Task: estimate the r²SCAN result for trigonal MgGe2S2 (space group P-3m1, #164).
Answer: density 3.61 g/cm³, energy above competing phases 22 meV/atom and cohesive energy 3.87 eV/atom